First-principles data

- Pt2CuAl2 [P4/mbm], V_Cu[0], supercell size: 30 atoms, reference: pure elements: AM05 (remark: doubtful: it includes the strain energy of another functional's geometry) defect formation enthalpy ΔHf 0.54 eV
- ScGaO3 [R3], Ga_i[0], supercell size: 40 atoms, reference: pure elements: r2SCAN (remark: doubtful) defect formation enthalpy ΔHf 3.61 eV
- TaIrRhZn [I-4m2], V_Ta[0], supercell size: 32 atoms, reference: pure elements: PBEsol defect formation enthalpy ΔHf 3.94 eV
- TaCo2B4 [Immm], O_i[0], supercell size: 35 atoms, reference: pure elements: LDA (remark: doubtful: it includes the strain energy of another functional's geometry) defect formation enthalpy ΔHf 2.33 eV
- La4BiAs2 [P2_1/m], As_i[0], supercell size: 28 atoms, reference: pure elements: r2SCAN defect formation enthalpy ΔHf -0.93 eV
- zinc molybdate [C2/m], V_Zn[0] (site 2 of 2), supercell size: 24 atoms, reference: pure elements: PBEsol defect formation enthalpy ΔHf 4.84 eV
- ZnTiF6 [P-31c], neutral Ti vacancy, 48-atom cell, from the pure elements: HSE06 (remark: doubtful: it includes the strain energy of another functional's geometry) defect formation enthalpy ΔHf 22.03 eV
- Mg2Ni3B [R-3m], Ni_Mg[0], supercell size: 24 atoms, reference: pure elements: HSE06 (remark: doubtful: it includes the strain energy of another functional's geometry) defect formation enthalpy ΔHf 1.09 eV
- La2Ir3CuAl4 [C222], Cu_Al[0] (site 1 of 3), supercell size: 30 atoms, reference: pure elements: r2SCAN defect formation enthalpy ΔHf 1.38 eV
- Sc3GaN [Pm-3m], V_N[0], supercell size: 35 atoms, reference: pure elements: PBEsol defect formation enthalpy ΔHf 5.14 eV
- AgCu3 [P4/mmm], neutral Cu vacancy (next to 4 Ag and 8 Cu), 32-atom cell, Cu-rich: optB86b-vdW (remark: doubtful: it includes the strain energy of another functional's geometry) defect formation enthalpy ΔHf 0.88 eV
- Cs2AuSb [Cmcm], Sb_Au[0], supercell size: 32 atoms, reference: pure elements: PBEsol defect formation enthalpy ΔHf 0.66 eV
- Ti3AgCu4 [Pmm2], V_Ti[0] (next to 8 Cu and 4 Ti), supercell size: 32 atoms, reference: pure elements: r2SCAN defect formation enthalpy ΔHf 1.78 eV
- Ca2Mg3La [P4/mmm], V_Ca[0], supercell size: 72 atoms, reference: pure elements: PBEsol defect formation enthalpy ΔHf 1.40 eV
- RuPt [P4/mmm], V_Pt[0], Pt-rich limit, 32-atom supercell: r2SCAN defect formation enthalpy ΔHf 2.03 eV
- ordered Cd0.875Zn0.125Se0.125Te0.875 [R3m], V_Cd[0] (site 3 of 7), supercell size: 48 atoms, reference: pure elements: SevenNet-l3i5 (machine-learned potential) defect formation enthalpy ΔHf 1.43 eV